Simulation summary

trigonal CdNa₂STe in No. 156 by GGA-PBEsol -> hole mass (harmonic mean over directions) 0.325 m_e
BaNiC2O6 in R-3m by GGA-PBEsol (remark: not the ground state) -> hole mass (harmonic mean over directions) 3.004 m_e, largest spin moment on one atom 1.625 μB
tetragonal YCuS₂ in No. 115 by LDA -> hole mass (harmonic mean over directions) 1.290 m_e, median energy of the optical transitions 4.035 eV
tetragonal Li₂Ca₂STeF₂ in No. 99 by GLLB-SC -> hole mass (harmonic mean over directions) 0.596 m_e
monoclinic Zn₄S₂SeTe in No. 6, -2.4% (001) biaxial strain by r²SCAN -> hole mass (harmonic mean over directions) 0.335 m_e, energy relative to the unstrained cell 10.08 meV/atom, mean in-plane stress, positive in tension -3.036 GPa
tetragonal MoPbO₄ in No. 88, under 16 GPa pressure by SCAN -> hole mass (harmonic mean over directions) 0.962 m_e
trigonal ZnO in No. 156, +2.4% (0001) biaxial strain by r²SCAN+D3(BJ) -> hole mass (harmonic mean over directions) 0.548 m_e; vs experiment: unstrained ZnO (wurtzite, P63mc): hole mass 0.59 m_e (single value)
NaNbSe2 in P-6m2 by HISS+SOC (remark: doubtful) -> hole mass (harmonic mean over directions) 0.389 m_e